Computed values

At the DFT-LDA level, monoclinic Hg2PbS3 (space group Cc) shows a hole mass (harmonic mean over directions) of 0.966 m_e.

According to PET-MAD-S 1.6+D3(BJ) (machine-learned potential), trigonal In6PAs5 (space group P3m1) has an elastic constant C44 of 22.09 GPa, a Poisson's ratio (Hill average) of 0.306, a Vickers hardness (empirical estimate) of 4.010 GPa, a longitudinal speed of sound in a polycrystal of 4.156 km/s, a transverse speed of sound in a polycrystal of 2.197 km/s and an elastic Debye temperature of 242.2 K.

According to r²SCAN+D4, monoclinic Ag2La2O5 (space group C2/m) has a formation energy of -2.16 eV/atom.

At the r²SCAN+D3(BJ)+SOC level, tetragonal GaHg2CuS4 (space group I-42m) shows a volume of 21.6 Å³/atom.

At the r²SCAN level, monoclinic ordered Ga0.25Al0.75N (space group C2/m) (under biaxial strain of -2% in the (001) plane) (remark: without LO-TO splitting) shows a highest zone-center phonon frequency of 781 cm-1.

At the r²SCAN level, orthorhombic CdSb2 (space group Pna21) shows a formation energy of -0.07 eV/atom.

At the r²SCAN level, rhombohedral Al2Ga3N4As (space group R3m) (remark: without LO-TO splitting) shows a highest zone-center phonon frequency of 814 cm-1.

According to GGA-PBEsol, trigonal Al3BN2Sb2 (space group P3m1) has a formation energy of -0.33 eV/atom.

According to rev-vdW-DF2, BaAl2Se2Te2 (space group Cccm) (+1% uniaxial strain along [100]) has a calculated smallest direct gap of 2.417 eV.

At the HSE level, CsAcF4 (space group P4/mmm) (+1% uniaxial strain along [001]) shows a calculated smallest direct gap of 8.193 eV.

According to r²SCAN, tetragonal Pt2TiZrSi2 (space group P-4m2) (under biaxial strain of -4.5% in the (001) plane) has a lowest optical phonon at the zone centre (negative if imaginary) of 104.2 cm⁻¹.

At the HSE level, cubic Ru3HfB (space group Pm-3m) shows a formation energy of -0.67 eV/atom.